Computed values

Within r²SCAN+rVV10, Br-substituted hydroxylated β-Ga2O3(010) (0.7 OH/nm² replaced, out of 5.8 terminal and 5.8 bridging OH/nm²) (1.37 nm² cell) is found to have a shift of the vacuum level from the unmodified surface, relative to the potential deep in the slab of 0.32 eV. Within HSE06//r²SCAN+rVV10, the initially bare bixbyite In2O3(111) surface after replacement of 5.1 O/nm² with Cl (2 Cl per O replaced) (1.78 nm² cell) (remark: a rebuilt layer, which a real surface needn't reach) is found to have a shift of the vacuum level from the unmodified surface, relative to the potential deep in the slab of 1.83 eV. Within rev-vdW-DF2//r²SCAN+rVV10, initially clean anatase TiO2(101) after adsorption of 3.4 HCl/nm² (1.16 nm² cell) is found to have a shift of the vacuum level from the unmodified surface, relative to the potential deep in the slab of 0.58 eV. Within HSE06//r²SCAN+rVV10, H-terminated Si(100)-(2×1), one H per dimer atom, after substituting Cl for 3.4 H per nm² (1.18 nm² cell) (remark: r2SCAN+rVV10 missed its lab check on level shifts) is found to have a shift of the vacuum level from the unmodified surface, relative to the potential deep in the slab of 0.74 eV. Within RPBE//r²SCAN+rVV10, AlN(10-10), with one NH2 on each top Al and one H on each top N, after replacing 4.3 NH2 per nm² by Cl (0.93 nm² cell) is found to have a shift of the vacuum level from the unmodified surface, relative to the potential deep in the slab of 0.61 eV. F-bearing a-Al2O3 in a rearranged geometry after 1:2 exchange of O for F at 0.9 O sites/nm² (1.11 nm² cell) was studied in rev-vdW-DF2//r²SCAN+rVV10 (remark: one patch of a glass that a learned potential made), where its shift of the vacuum level from the unmodified surface, relative to the potential deep in the slab equals -0.02 eV. OH-covered m-HfO2(001) with 7.6 nm⁻² bridge-bonded OH, after one-for-one Br-for-OH exchange of 7.6 OH nm⁻² (1.05 nm² cell) was studied in rev-vdW-DF2//r²SCAN+rVV10, where its shift of the vacuum level from the unmodified surface, relative to the potential deep in the slab equals 1.13 eV. Within rev-vdW-DF2//r²SCAN+rVV10, the (0001) surface of β-Si3N4 bearing 6.0 NH2 and 6.0 NH per nm², after 2.0 NH2 per nm² were replaced by Cl (1.50 nm² cell) is found to have a shift of the vacuum level from the unmodified surface, relative to the potential deep in the slab of 0.80 eV. Within HSE06//r²SCAN+rVV10, HCl-adsorbed α-quartz SiO2(0001) (0.7 molecules/nm², initially bare with Si–O–Si termination) (1.44 nm² cell) (remark: a rebuilt layer, which a real surface needn't reach) is found to have a shift of the vacuum level from the unmodified surface, relative to the potential deep in the slab of -0.13 eV. Within r²SCAN+rVV10, the pristine monoclinic ZrO2(-111) slab after adding 10.5 HF per nm² as adsorbate (1.33 nm² cell) (remark: a rebuilt layer, which a real surface needn't reach) is found to have a shift of the vacuum level from the unmodified surface, relative to the potential deep in the slab of 0.18 eV. Within rev-vdW-DF2//r²SCAN+rVV10, wurtzite-type ZnO(0001) after fluorination to 5.6 bridge-bonded F nm⁻² and subsequent adsorption of 7.4 HF nm⁻² (1.08 nm² cell) (remark: a rebuilt layer, which a real surface needn't reach; the polar slab has an unscreened field) is found to have a shift of the vacuum level from the unmodified surface, relative to the potential deep in the slab of -0.37 eV. Within RPBE//r²SCAN+rVV10, Cl-substituted 4H-SiC(0001):OH (initially one OH per top-layer Si, 3.1 OH nm⁻² replaced) (0.98 nm² cell) (remark: on the hexagonally stacked one of this polytype's two terraces; r2SCAN+rVV10 missed its lab check on level shifts; the starting surface has a lower form) is found to have a shift of the vacuum level from the unmodified surface, relative to the potential deep in the slab of 0.38 eV. initially clean MgO(100) with 0.7 nm⁻² of O replaced, each by 2 F (1.41 nm² cell) was studied in RPBE//r²SCAN+rVV10, where its shift of the vacuum level from the unmodified surface, relative to the potential deep in the slab equals 0.40 eV.